Calculated properties

When amorphous Hf73Al27 oxide is calculated with r²SCAN+rVV10 (remark: a learned potential made the glass; this method failed its lab check; its conductivities tend to be low), the 600 K thermal conductivity by the Allen-Feldman (AF) method is 0.998 W/mK.
We ran r²SCAN+rVV10 on amorphous Zn$_{0.46}$Ga$_{0.23}$In$_{0.17}$W$_{0.14}$O$_{1.48}$ (remark: a learned potential made the glass) and found that its average Z*(Ga) is 2.93 e, its average Z*(In) is 3.35 e, its average Z*(O) is -2.02 e, its average Z*(W) is 5.35 e and its average Z*(Zn) is 2.18 e.
We ran r²SCAN+rVV10 on amorphous Zr$_{0.58}$Pb$_{0.37}$Ba$_{0.05}$O$_{1.58}$ (remark: a learned potential made the glass) and found that its mass density ρ$_{m}$ is 6.417 g/cm³, its Young's modulus is 62.380 GPa, its average cation coordination number is 5.535, its bond length averaged over all bonds is 2.247 Å and its formation energy per atom is -2.908 eV/atom.
We ran r²SCAN+rVV10 on amorphous Hf$_{0.56}$Y$_{0.34}$Ta$_{0.1}$O$_{1.88}$ (remark: a learned potential made the glass) and found that its k$_{min}$(300 K) in the Cahill-Pohl model is 0.89 W/mK, its high-temperature amorphous limit of thermal conductivity (Cahill–Pohl) is 0.99 W/mK, its longitudinal acoustic velocity is 4.84 km s⁻¹ and its shear sound velocity is 2.46 km s⁻¹.